First-principles data

Ba<sub>2</sub>CaPd<sub>3</sub>O<sub>6</sub> (Fmmm), H in an interstitial position, in the growth that favours it most by r²SCAN with HSE06 band edges (remark: further charges may be stable) → defect formation energy E^f for a mid-gap Fermi level 1.32 eV
MnVSbO<sub>6</sub> (Pbcn) by r²SCAN+U → ΔH<sub>f</sub> -2.07 eV atom⁻¹
AgCuHgSiSe<sub>4</sub> (001) (I-4), terminated by Cu (out of AgCu), with 2 Se beneath, from the bulk band edges by DFT-HSE06 → conduction band minimum below the vacuum level 4.63 eV
Cu<sub>2</sub>CdSiTe<sub>2</sub>Se<sub>2</sub> (113) (Fmm2), Te-terminated, with Si beneath, from the bulk band edges by DFT-HSE06 → E<sub>vac</sub> − E<sub>VBM</sub> 5.17 eV